Task: estimate the DFT (r2SCAN) result for intergranular diffusion of N along the Σ5 (310)[001] symmetrical tilt boundary in fcc Cu (remark: this method missed its lab check).
Answer: segregation energy relative to the most stable site in bulk Cu (negative = favourable) -0.92 eV